Calculations on interstitial F next to interstitial H in monoclinic ZrO2 (P21/c) (charge +1, spin 1/2, about C1 symmetry, nucleus: F with 2 O at 2.14 to 2.31 Å and 3 Zr at 2.25 to 2.47 Å, part of the defect, 2.14 Å from the atom with the most spin) with r2SCAN on HSE06 geometries yield a net spin on the atom (in its Voronoi cell) of 0.082 electrons.
With B3LYP-D4/C-PCM, we obtain for the first intermediate in the aqueous cleavage of the Si-N bond of SiF3-N(SiH3)2 (a cluster model of silicon nitride) by water (helped by NH4⁺) (3 further explicit waters, etchant at 1 mol/L, associative path; at this point: adduct) a Si-N distance (bond to the leaving group) of 1.734 Å, a Si-O distance (new bond) of 1.734 Å and an angle between the new bond and the bond to the leaving group of 123 degrees.
Calculations on polar orthorhombic Hf0.5Zr0.5O2 (No. 29) with 6.25% of the anions replaced by N and 3.12% of the O sites vacant to balance charge (σ = 0, Hf16Zr16O58N4 SQS (one configuration), monodomain, direction 1 = longest axis, direction 3 = +P defined from the fluorite structure) with LDA (remark: not checked against measurements; the polar phase is strongly distorted; functionals disagree widely) yield a piezoelectric constant d33 of 5.5 pm/V and a piezoelectric constant d33,f of a clamped film (along c) of 5.73 pm/V.
With HSE06 on r2SCAN geometries, we obtain for an O atom (bonded to 4 In; 3.08 Å from the defect) at an O vacancy holding two H (charge +2; as one H on metal and a hydroxyl; the missing O was bonded to 4 In; nearest metals In at 2.0 Å, In at 2.1 Å, In at 2.7 Å, In at 2.8 Å and In at 3.8 Å) in amorphous In2O3 (remark: such values missed their lab check; a learned potential made the glass; the sign means little, as η is near 1) a quadrupole coupling C_Q of ¹⁷O of 3.11 MHz.